Computed values

Formula, Case, Method, Remark, ¹⁷O quadrupolar coupling constant C_Q [MHz], Quadrupole asymmetry parameter η
low-density amorphous InGaZnO4 (4.75 g/cm³), "O atom (bonded to 1 Ga and 2 Zn; 2.83 Å from the defect) at interstitial H (charge -1; as a hydroxyl; nearest metals Zn at 2.5 Å, Zn at 2.5 Å, Zn at 3.2 Å, Ga at 3.6 Å and In at 3.6 Å)", r2SCAN meta-GGA, "such values missed their lab check; a learned potential made the glass; metals trap two of the electrons, and in HSE06 such forms are almost never as stable as charge +1", -4.55, 0.69